compound & symmetry & system & theory & remark & result \\
\hline
CsGaSe2 & C2 & neutral Ga vacancy (site 2 of 2), 32-atom cell, from the pure elements & AM05 & doubtful: it includes the strain energy of another functional's geometry & formation enthalpy 3.75 eV \\
Zn3Cu2Ag & No. 123 & neutral silver on the zinc site (14-fold site), calculated in a cell of 24 atoms & r2SCAN & - & avg. 1NN radial relaxation around the defect (+ outward, − inward) 0.048 angstrom; maximum host-atom displacement 0.090 angstrom \\
Mo2RuCu & P4mm & (110) surface, 6.7 Å film & SOGGA & - & E_vac − EF 5.00 eV \\
Co2NiGe2 & No. 51 & - & LDA & - & electronic density of states near the Fermi level (within about 0.4 eV) 0.732 states/eV per atom \\